DFT-HSE06 gives the CoPt2Pd(11-20) surface (space group R-3m) (8.1 Å thin film) a DOS within ~0.2 eV of EF of 0.380 states/eV per atom, a spin polarization near the Fermi level of -41.37 % and a maximum spin magnetic moment on a single atom of 2.485 μ_B. DFT-HSE06 gives the (001) surface of Zr3CoGe2 (space group Pnma) (15.6 Å film) a DOS within ~0.2 eV of EF of 0.539 states/eV per atom. DFT-HSE06 predicts that the CaGa2Sn(001) surface (space group Pnma) (11.3 Å thin film) (remark: doubtful) has a DOS within ~0.2 eV of EF of 0.335 states/eV per atom. DFT-PBEsol predicts that the Y3ZnGa2(110) surface (space group P4/mmm) (7.4 Å thin film) (remark: doubtful: the cell's symmetry or starting geometry may have kept it from a lower structure) has a DOS within ~0.2 eV of EF of 0.970 states/eV per atom. DFT-r2SCAN predicts that a (11-20) film of IrRhZn4Si2 (about 8 Å thick, with Ru for the outermost Ir) has a DOS within ~0.2 eV of EF of 0.478 states/eV per atom. HLE17 predicts that the ScV2Ga4(101) surface (space group I4/mmm) (12.0 Å thin film) has a DOS within ~0.2 eV of EF of 0.844 states/eV per atom. DFT-HSE06 predicts that a (100)-oriented film of YNiSiN (thickness t ≈ 7 Å (ordered-cell indices)) has a DOS within ~0.2 eV of EF of 0.428 states/eV per atom. MVS predicts that Pd6SiSb2 (space group P-62m) has a DOS within ~0.2 eV of EF of 0.398 states/eV per atom. DFT-HSE06 predicts that the CaAu2GaGe(100) surface (space group P4/nmm) (4.3 Å thin film) (remark: doubtful) has a DOS within ~0.2 eV of EF of 0.296 states/eV per atom. DFT-PBEsol gives the ZrRuFeSn(110) surface (space group F-43m) (6.7 Å thin film) (remark: doubtful) a DOS within ~0.2 eV of EF of 1.077 states/eV per atom, a spin polarization near the Fermi level of -38.15 % and a maximum spin magnetic moment on a single atom of 1.969 μ_B. HSE12s predicts that the La6Co2Pd(11-20) surface (space group P-31m) (7.0 Å thin film) has a DOS within ~0.2 eV of EF of 0.884 states/eV per atom. DFT-HSE06 gives a (110)-oriented film of TiMo2 (~11 Å thick, outermost Ti replaced by Ta) (remark: doubtful) a DOS within ~0.2 eV of EF of 0.559 states/eV per atom.